Calculated properties

With PET-OMAD-S (machine-learned potential), we obtain for AlGaIn4N6 (Cm) (ε_[001] = +1%, uniaxial) a total energy per atom referenced to zero strain of 0.736 meV atom⁻¹ and a σ_uniaxial (tensile > 0) of 1.660 GPa.
Calculations on K2O3Te (P-3) (under biaxial strain of -3% in the (0001) plane) with PET-OMat-S+D3(BJ) (machine-learned potential) yield a total energy per atom referenced to zero strain of 8.686 meV atom⁻¹ and a ⟨σ∥⟩ (tension positive) of -2.374 GPa.
Calculations on a sheet of OSn (uniaxial strain of +3% parallel to the shortest primitive vector) with PET-OMat-S (machine-learned potential) yield a total energy per atom referenced to zero strain of 0.311 meV atom⁻¹ and a σ2D (uniaxial, tensile positive) of 0.181 N/m.
With MACE-MPA-0 (machine-learned potential), we obtain for Ba2ZrSnO6 (P4/mmm) (-2.4% biaxial strain in the (001) plane) a total energy per atom referenced to zero strain of 17.02 meV atom⁻¹ and a ⟨σ∥⟩ (tension positive) of -7.955 GPa.
Calculations on AsNb3P3Ta (Pmm2) (ε_[100] = +0.75%, uniaxial) with DFT (PBEsol) yield a total energy per atom referenced to zero strain of 0.642 meV atom⁻¹ and a σ_uniaxial (tensile > 0) of 1.896 GPa.
Calculations on Al2O3 (R-3) (+3% shear strain between [1-100] and [0001]) with PET-OMat-S (machine-learned potential) yield a total energy per atom referenced to zero strain of 2.381 meV atom⁻¹ and a shear stress τ of 2.723 GPa.
Calculations on HfO6Pb2Ti (Pmm2) (+1% biaxial strain parallel to (100), zero out-of-plane strain) with SevenNet-0+D3(BJ) (machine-learned potential) yield a total energy per atom referenced to zero strain of 2.250 meV atom⁻¹ and a ⟨σ∥⟩ (tension positive) of 2.546 GPa.
With rigid-ion Morse (force field), we obtain for O8Ti3Zr (P2/m) (under biaxial strain of -2% in the (010) plane) a total energy per atom referenced to zero strain of 12.54 meV atom⁻¹ and a ⟨σ∥⟩ (tension positive) of -9.361 GPa.
With DFT (PBEsol), we obtain for Ga2S2Te (I4_1md) (under biaxial strain of -1.2% in the (001) plane) a total energy per atom referenced to zero strain of 1.709 meV atom⁻¹ and a ⟨σ∥⟩ (tension positive) of -0.793 GPa.
Calculations on O7ScSi2Y (C2) (+1.6% biaxial strain parallel to (100), zero out-of-plane strain) with PET-OMAD-S (machine-learned potential) yield a total energy per atom referenced to zero strain of 5.750 meV atom⁻¹ and a ⟨σ∥⟩ (tension positive) of 4.605 GPa.
Calculations on 6H-CSi (P6_3mc) (under biaxial strain of +0.8% in the (0001) plane) with Vashishta (force field) yield a total energy per atom referenced to zero strain of 1.704 meV atom⁻¹ and a ⟨σ∥⟩ (tension positive) of 3.380 GPa.
Calculations on marcasite-type FeSe2 (Pnnm) (+2% biaxial strain in the (010) plane) with DFT (PBE) yield a total energy per atom referenced to zero strain of 11.36 meV atom⁻¹ and a ⟨σ∥⟩ (tension positive) of 5.354 GPa.